First-principles data

[r2SCAN] C54 TiSi2 (Fddd, no. 70), (001) surface plane, film thickness 4.3 Å: work function = 3.87 eV; vs expt.: TiSi2 (Fddd): work function 3.95 eV
[PBE] NbMoAs2 (P21/m), (010) surface, 6.9 Å film: work function = 4.28 eV
[LDA] SnBiSbTe4, neutral Te-on-Bi antisite in a sheet, 28-atom cell: work function = 5.03 eV
[r2SCAN] Ag (R-3m, no. 166), (0001) surface plane, film thickness 4.7 Å (remark: doubtful): work function = 4.47 eV; vs expt.: Ag (Fm-3m): work function 4.52 eV
[PBE] Sn3S5Se, I-for-S substitution (site 1 of 2) in a sheet, 5% I doping: work function = 5.27 eV
[PBEsol] YNi2B2C (I4/mmm, no. 139), (100) surface plane, film thickness 3.5 Å: work function = 4.39 eV
[PBEsol] TaTe2, nanosheet: work function = 4.47 eV
[PBEsol] Cr2GaC MAX phase (P6_3/mmc, no. 194), (10-10) surface plane, film thickness 4.9 Å: work function = 4.50 eV
[PBEsol] YSc5N6 (Cmmm, no. 65), (010) surface plane, film thickness 13.6 Å: work function = 3.85 eV
[PBEsol] CSi7 (P3m1, no. 156), (11-20) surface plane, film thickness 5.4 Å: work function = 4.98 eV
[r2SCAN] Ta2NbSi6 (C222, no. 21), (001) surface plane, film thickness 6.6 Å: work function = 4.18 eV
[r2SCAN+D4] Th2Ga (I4/mcm, no. 140), (100) surface plane, film thickness 11.2 Å: work function = 2.80 eV
[PBE] fluorite-type NiSi2, (111) surface plane, film thickness 12.6 Å: work function = 4.56 eV; vs expt.: NiSi2 (Fm-3m): work function 5.03 eV
[PBE] BaSrCuO3 (Pmmn, no. 59), (100) surface plane, film thickness 3.7 Å: work function = 1.32 eV
[r2SCAN] La2Ni2In (P4/mbm), (101) surface, 5.2 Å film: work function = 2.59 eV
[RPBE] NbSb2 (C2/m), (010) surface, 7.2 Å film: work function = 4.26 eV